Task: estimate the r²SCAN+rVV10 result for the ligand transfer Cl* + Ga(CH3)3 → CH3* + GaCl(CH3)2, which hands CH3 to a top Mg atom (originally bonded to 5 Cl) on MgCl<sub>2</sub>(10-14) slab (1.56 nm^2 surface supercell).
Answer: length of the new C-Mg bond in the product 2.24 Å